{"formula": "dissociative electron capture by gaseous RuBr4 to give RuBr3 + Br⁻", "xc": "ωB97M-V//ωB97X-D3(BJ)", "remark": "not checked against measurements", "thermochemical threshold energy at 0 K [eV]": -1.35}